Calculated properties

HfO2 (Pca21), Sr on Hf's site next to Y on Hf's site, charge 0, spin 1/2, about C1 symmetry, nucleus: O with 3 Hf at 2.06 to 2.22 Å and 1 O at 2.33 Å, 2.33 Å from the atom with the most spin / r2SCAN on HSE06 geometries (remark: a lower, rearranged state exists; the electron may be partly the host's own; in a test radical the isotropic part was over 25% off the all-electron value) / ¹⁷O isotropic hyperfine coupling constant: -50.7 MHz / anisotropic ¹⁷O hyperfine coupling constant b (A∥ = a + 2b): -40.8 MHz
alpha-Al<sub>2</sub>O<sub>3</sub> (R-3c, rhombohedral), defect pair of Al-site La and Al-site C (LaAl–CAl), charge -2, spin 1/2, about C1 symmetry, nucleus: O with 1 C at 1.43 Å and 3 Al at 1.89 to 2.07 Å, 1.43 Å from the atom with the most spin / HSE / ¹⁷O isotropic hyperfine coupling constant: -12.8 MHz / anisotropic ¹⁷O hyperfine coupling constant b (A∥ = a + 2b): -9.90 MHz / ¹⁷O quadrupolar coupling constant C<sub>Q</sub>: -6.31 MHz / asymmetry parameter of the electric-field-gradient (EFG) tensor: 0.54 / Voronoi spin population of the atom: 0.055 electrons / s contribution to the site's PAW-sphere spin magnetisation: 0.001 electrons
monoclinic ZrO2 (P21/c), F on O's site next to Y on Zr's site, charge -1, spin 1/2, on the O site with 3 Zr at a mean 2.09 Å, about C1 symmetry, nucleus: O with 4 Zr at 2.14 to 2.30 Å, 2.14 Å from the atom with the most spin / DD-PBE0 on HSE06 geometries / ¹⁷O isotropic hyperfine coupling constant: 0.19 MHz / anisotropic ¹⁷O hyperfine coupling constant b (A∥ = a + 2b): -6.51 MHz / ¹⁷O quadrupolar coupling constant C<sub>Q</sub>: 0.34 MHz / Voronoi spin population of the atom: 0.076 electrons